Q: What does r²SCAN+U give for CaFeSi2O6 (space group C2/c)?
A: The formation energy from the elements is -2.9 eV atom⁻¹.
In experiments on it, the formation enthalpy is -2843.4 kJ/mol (hedenbergite, 298.15 K).